DFT results

[r²SCAN] AsHfKO5 (Pna2_1, orthorhombic): B0 = 64 GPa
[r²SCAN] calcium ferrite-type CaAl2O4 (Pnma): total magnetic moment per atom = 0.00 Bohr magnetons per atom
[r²SCAN] BCdMg (P-3m1, trigonal): volume = 15.2 Å³/atom
[a fit to the RPA's screening (on r2SCAN's bands)] KLiBaCaH6 (F-43m): range-separation parameter of the model dielectric function = 1.19 Å⁻¹
[r²SCAN] InS2Y (R-3m, rhombohedral): ε_elec from r2SCAN = 7.65
[r²SCAN] AlCuNi2 (Fm-3m, cubic) (remark: the magnetic order is undecided): maximum on-site magnetic moment = 0.17 μB, μ0M = 0.08 T, absolute spin polarisation at the Fermi level = 12 %, magnetic energy difference ΔE = E_other − EFM (lowest-energy other order) = 1 meV per magnetic atom
[r²SCAN] B6TaTi2 (P6/mmm, hexagonal): B0 = 281 GPa
[r²SCAN] C2La2N8Sc5Zr3 (Cm, monoclinic): volume = 13.5 Å³/atom
[GGA-PBEsol] NaZrTi4NbSi10As2 (Amm2), interstitial He: ΔM_tot of the cell on adding one He atom = 0.00 μB
[HSE06 with spin-orbit coupling where it matters, averaged at 300 K, over all directions] K7LiPb8O12 (P1), carriers: holes: ⟨mh*⟩ (HSE06) = 0.35 m0
[r²SCAN] Sr3(AsO4)2 (strontium orthoarsenate) (R-3m, rhombohedral): STH binding energy = 1.14 eV, STH level depth = 2.97 eV, depth of the self-trapped hole level on O = 2.97 eV
[GGA-PBEsol] La2MgTiO6 (P21/c): modulus of elasticity in shear = 86 GPa, modulus of elasticity = 218 GPa